Calculated properties

dissociation of adsorbed MoO2I2 into adsorbed MoO2I and I on I-precovered Mo(321) (5.4 I atoms per nm²), in-plane cell area 1.11 nm² | rev-vdW-DF2 (remark: the saddle has no imaginary mode on a rigid slab; the layer rearranges into a higher form than its reference, and a lower one may exist) | Mo-I bond length in the transition state (breaking bond): 3.86 Å | net Bader charge of the adsorbate at the transition state: -2.19 e | E_ZPE(TS) − E_ZPE(IS): -0.02 eV
hydroxylated α-cristobalite SiO2(101) (single silanols, 4.9 OH/nm²), gain peak (mostly the O-H stretch of weakly hydrogen-bonded OH bonded to Si; the highest in wavenumber of 3 such) in the infrared difference spectrum (after less before, reacting groups only, field normal to the surface, 20 cm-1 line width) of the step O-H* + MoOCl4 → O-MoOCl3* + HCl, in-plane cell area of 1.6 nm² | r2SCAN+rVV10 (remark: such values missed their lab check in r2SCAN+rVV10; the product may have lower forms) | harmonic frequency: 3789 cm^-1
amorphous InGaO_x (In/Ga = 1/2), Ga atom (bonded to 5 O; to 4 O without the defect; 3.24 Å from the defect) at an O vacancy (charge +2; the missing O was bonded to 1 In and 2 Ga; nearest metals In at 2.4 Å, Ga at 2.5 Å, Ga at 2.6 Å, Ga at 2.8 Å and Ga at 3.2 Å) | r²SCAN (remark: not checked against measurements; a learned potential made the glass; includes a lasting rearrangement of the glass; without the cell's charged background, about 0.2 eV higher per unit of positive charge; with the core hole its sign may differ) | Ga 1s binding energy shift without final-state effects, relative to the Ga average in the defect-free film: -0.21 eV | initial-state Ga 1s core-level binding energy shift relative to the same atom in the defect-free structure: 0.05 eV
Ir(111) + 1/4 ML O (fcc hollows, 2×2), band of the C-C stretch of CH bonded to two C and Ir (mixed with the bend of CH bonded to two C and Ir; the lower in wavenumber of 2 such; one mode per cell) at the reacting site after the step RuCp2 → Ru(C5H5)* + C5H5*, in-plane cell area of 1.0 nm² | rev-vdW-DF2 (remark: such values missed their lab check in r2SCAN+rVV10; the product may have lower forms) | harmonic frequency: 970 cm^-1
Ge(100)-(2×1), with one OH and one H on each dimer, and every OH on the same side of the row, O atom (in C4H10AlO; bonded to C and Al) of the adsorbed product of the step O-H* + AlMe2(OiPr) → O-AlMe(OiPr)* + CH4, coverage 0.78 per nm² | r2SCAN ΔSCF on r2SCAN+rVV10 geometries (remark: not checked against measurements; the product may have lower forms) | O 1s binding energy shift relative to O bonded to C and Al in gas-phase AlMe2(OiPr): -1.73 eV | initial-state part of the O 1s shift (relative to O bonded to C and Al in gaseous AlMe2(OiPr)): -0.27 eV | final-state (screening) part of the O 1s shift (relative to O bonded to C and Al in gaseous AlMe2(OiPr)): -1.46 eV
hydroxylated m-HfO2(-111) with 2.3 terminal and 2.3 bridging OH groups per nm², band of the bend of OH bonded to Hf (one mode per cell) at the reacting site before the step O-H* + RuCp2 → O-Ru(C5H5)* + CpH, in-plane cell area of 1.3 nm² | r2SCAN+rVV10 (remark: not checked against measurements) | IR intensity per cell with the field normal to the surface: 22 km/mol
O3 adsorbed on Ru(0001) precovered with 1.9 chd per nm², 1.59 nm² cell, chd: 1,3-cyclohexadiene | rev-vdW-DF2 (remark: includes a transfer of charge that depends on the cell, and is probably overstated; an adsorbed state may be short-lived; only a state on top of the layer, and a chemisorbed one may have been missed; it may split as it lands) | longest O-O bond length in the adsorbate: 1.35 Å
glassy In2O3, O atom (bonded to 4 In; 3.15 Å from the defect) at interstitial H (charge -1; as H on metal; nearest metals In at 1.7 Å, In at 3.1 Å, In at 3.1 Å, In at 3.2 Å and In at 3.5 Å) | HSE06 on r2SCAN geometries (remark: such values missed their lab check; a learned potential made the glass; usually not the lowest form at this charge; includes a lasting rearrangement of the glass) | electric quadrupole coupling constant C_Q of the O-17 nucleus: -1.74 MHz
clean MgO(100), ordered monolayer of the carboxylic acid C9H18O2 (R-COOH → RCOO* + H*, R = octyl, H* on a surface anion) | optB88-vdW on rev-vdW-DF2 geometries (remark: not checked against measurements; a small difference, which magnifies errors) | grafting energy per additional molecule between grafting densities of 3.25 and 3.79 nm⁻² (negative = favourable): -2.6 eV | grafting energy per additional molecule between grafting densities of 3.79 and 4.55 nm⁻² (negative = favourable): -3.0 eV
short-circuited TiN(111)/wz-Al0.67Sc0.33N(0001)/TiN(111) heterostructure with each electrode terminated by its Ti plane, 8 cation planes thick, ordered alloy with zigzag chains of the rarer cation, rock-salt TiN strained to fit the film, abrupt single-domain model, with Pt in place of the metal of the electrode's first plane at its top interface | RPBE on r2SCAN+rVV10 geometries (remark: not checked against measurements; the electrode is strained by up to 5.6%; an electrode reconstructed; such voltages were far off in lab checks, mostly with the wrong sign) | top-minus-bottom electron barrier asymmetry at D = 0, expressed as a voltage: 0.70 V
the reaction Ni(NO)* → Ni* + NO* on Al-terminated NiAl(100) | harmonic transition-state theory on r2SCAN+rVV10//rev-vdW-DF2 (remark: the same calculation in rev-vdW-DF2 missed its lab check on barriers) | log10 of the rate constant of the forward reaction in s⁻¹ at 200 °C: 1.2 | log10 of the rate constant of the forward reaction in s⁻¹ at 300 °C: 3.2 | log10 of the rate constant of the forward reaction in s⁻¹ at 400 °C: 4.6 | log10 of the reverse rate constant in s⁻¹ at 300 °C, per site at unit coverages: -7.3
amorphous In-Zn oxide (In:Zn = 1:1), Zn atom (bonded to 4 O at 1.90 to 2.06 Å) (the 3rd highest in coupling of 3 such), defect-free, quenched sample 6 | LAK on r2SCAN geometries (remark: such values missed their lab check; a learned potential made the glass) | C_Q(⁶⁷Zn): 24.2 MHz
layered hexagonal (held flat) GaN with Mg on 8.33% of the cation sites and Ge on 8.33% of the cation sites, stress-free, one quasi-random Ga40Mg4Ge4N48 cell | HSE06 on r2SCAN+rVV10 geometries (remark: not checked against measurements) | energy above the wurtzite phase: 437.8 meV per formula unit
the reaction Rh(C2H4)2(acac)* → Rh(CH3C(O)CHC(CH2)O)(C2H4)2* + H* on Rh(111) precovered with 15.9 Zn per nm², 1.57 nm² cell, acac: acetylacetonate | harmonic transition-state theory on optB88-vdW//rev-vdW-DF2 (remark: the same calculation in rev-vdW-DF2 missed its lab check on clean surfaces' barriers; may be too fast, as any rise to the separated fragments isn't counted) | log10 of the rate constant of the forward reaction in s⁻¹ at 200 °C: -2.3 | log10 of the rate constant of the forward reaction in s⁻¹ at 300 °C: 0.2 | log10 of the rate constant of the forward reaction in s⁻¹ at 400 °C: 1.9 | log10 of the probability of reaction per surface impingement from the gas at 300 °C: -9.2
amorphous multicomponent oxide with In, Ga and Zn cations in a mole ratio of 5:1:3, O atom (bonded to 2 In, 1 Ga and 1 Zn; 3.11 Å from the defect) at an O vacancy (charge +2; the missing O was bonded to 2 In and 1 Ga; nearest metals In at 1.4 Å, In at 2.5 Å, Zn at 2.9 Å, Ga at 3.0 Å and Zn at 3.3 Å) | r²SCAN (remark: such values missed their lab check; a learned potential made the glass; includes a lasting rearrangement of the glass; the sign means little, as η is near 1) | electric quadrupole coupling constant C_Q of the O-17 nucleus: -3.73 MHz | EFG tensor asymmetry: 0.96
stack of two MoSSe monolayers with opposing dipoles (Se-Mo-S/S-Mo-Se) in the AbA BcB arrangement, layers pressed together at 1 GPa, registry given from bottom to top, anions as capital letters | r2SCAN+rVV10 (remark: not checked against measurements) | computed Eg: 0.90 eV
unsupported 6-cation-layer ZrO2 (-111) slab cleaved from the monoclinic P21/c phase, with 2 H2O taken up on each face, doped with 1 Si for Zr per 44 Å² cell, dopants in the outermost cation layer | one-shot HSE06 on r2SCAN+rVV10 orbitals and geometries (remark: not checked against measurements; includes a lasting rearrangement of the host) | Si incorporation energy with uptake of α-cristobalite SiO2 and release of monoclinic ZrO2: 0.848 eV per Si
HiPr-amd adsorbed on Ni/Si-terminated NiSi(010) (axes b < a < c), HiPr-amd: N,N'-diisopropylacetamidine | detailed balance with unit sticking on rev-vdW-DF2 (remark: this method missed its lab check on binding energies) | base-10 logarithm of the desorption rate constant in s⁻¹ at 200 °C: -3.5 | base-10 logarithm of the desorption rate constant in s⁻¹ at 300 °C: 0.7 | base-10 logarithm of the desorption rate constant in s⁻¹ at 400 °C: 3.6
aqueous equilibrium [Hg(C2O4)(H2O)3] + C2O4²⁻ ⇌ [Hg(C2O4)2(H2O)2]²⁻ + H2O, ligand, in any protonation state: oxalate | ωB97M-V/SMD//B3LYP-D4 with no outer waters (remark: this method missed its lab check; the method's mean absolute error on like measurements is 9.3 log units) | log K for binding at 25 °C: 8.5 | ΔrG⦵(25 °C): -48.5 kJ/mol
InAlP2 (P-4m2) with Se on 3.12% of the P sites (6.8×10²⁰ cm⁻³), ordered alloy, periodic array of neutral dopants, at the undoped r2SCAN lattice, no spin-orbit coupling | TASK on r2SCAN geometries (remark: not checked against measurements) | undoped-host energy of the Γ–Z conduction valley 0.21 of the way from Γ toward Z, measured from the CBM: 0.108 eV | change upon doping in the energy offset from the CBM of the conduction valley at fractional position 0.21 on the path from Γ to Z: 0.004 eV | energy of the R-point conduction-band valley above the conduction-band minimum (undoped host): 0.103 eV | doping-induced change in the R conduction-valley energy relative to the CBM: -0.014 eV
a free-standing (001) film of 6 cation layers cut from polar orthorhombic (Pca21) ZrO2, polar axis c, 1×2 cell, with 2 × (OH⁻ added on the positive face and H⁺ added on the negative face), doped with 2 Nd for Zr and 1 O vacancy per 53 Å² cell, dopants in the outermost cation layer at the polarization's negative face | LDA on r2SCAN+rVV10 geometries (remark: not checked against measurements; sensitive to the arrangement of H) | E_vac offset change vs. undoped film (P+ face minus P− face): -0.20 eV
freestanding monolayer h-BN, one impact of a neutral 5 eV O atom, at normal incidence, aimed 0.1 Å from the highest B, flight line 0.10 Å from B and 1.38 Å from N, both in the top level, 0 K slab, depth below the top host atom, with heights above it negative | r2SCAN molecular dynamics (remark: one trajectory, not a mean) | distance from the projectile to the nearest atom at 1.2 fs: 3.11 Å | distance from the projectile to the nearest atom at 9.2 fs: 2.48 Å | distance from the projectile to the nearest atom at 17.3 fs: 1.84 Å | distance from the projectile to the nearest atom at 26.8 fs: 1.12 Å | distance from the projectile to the nearest atom at 50.7 fs: 2.35 Å | distance from the projectile to the nearest atom at 70.4 fs: 3.09 Å
gas-phase reaction TiH3Br + H2 → TiH4 + HBr | ωB97X-D3(BJ) | interatomic distance R(Ti-H) of the newly created bond in the first product: 1.69 Å | MBO of the newly formed Ti–H bond in product 1: 0.97 | first product's Hirshfeld charge on titanium: 0.57 e | H–Br internuclear separation for the new bond in the second-listed product: 1.42 Å | H-Br Mayer BO (bond formed, product 2): 0.99
β-Ga2O3 (space group C2/m), interstitial O, net spin 1 μB at charge +1 and 0 μB at charge 0 | r2SCAN + one-dimensional multiphonon theory with HSE06 coupling (remark: the host also self-traps holes; from an extrapolated curve; such values missed their lab check badly, and real capture can be far faster) | hole capture cross section by direct multiphonon emission at 300 K for the defect in charge state 0: 1.5e-16 cm²